In2PAs (space group P-4m2, no. 115), +3.6% shear strain between [110] and [001]; PBEsol (remark: without LO-TO splitting); highest phonon wavenumber at q = 0 (without LO–TO splitting): 300 cm^-1